| Crystal | Space group | Case | Method | Remark | Binding energy of interstitial Cl to the vacancy (positive if they attract, without zero-point energy) [eV] | Binding energy of interstitial Cl to the vacancy (positive if they attract, with zero-point energy from r2SCAN) [eV] |
|---|---|---|---|---|---|---|
| V2AlC | P63/mmc | Cl trapped at a vacancy of V, Cl next to 3 V, one Al atom moved from its own site to a site of V | PBEsol on rescaled r2SCAN geometries | not checked against measurements | 3.92 | 3.92 |
| TiB2 | P6/mmm | Cl trapped at a vacancy of B, Cl next to 3 B and 6 Ti | RPBE on rescaled r2SCAN geometries | not checked against measurements | 6.04 | 6.08 |
| WC | P-6m2 | Cl trapped at a vacancy of W, Cl next to 5 W and 5 C, host C displaced off the lattice sites | RPBE on rescaled r2SCAN geometries | not checked against measurements; the small cell strains the interstitial, raising its energy | 6.23 | 6.23 |
| cubic CoSi | P2_13 | Cl trapped at a vacancy of Co, Cl coordinated by 5 Si and 2 Co | PBEsol on rescaled r2SCAN geometries | not checked against measurements; the small cell strains the interstitial, raising its energy | 3.78 | 3.81 |
| hexagonal MoP | P-6m2 | Cl trapped at a vacancy of P, Cl coordinated by 6 Mo and 2 P | PBEsol on rescaled r2SCAN geometries | not checked against measurements | 6.38 | 6.41 |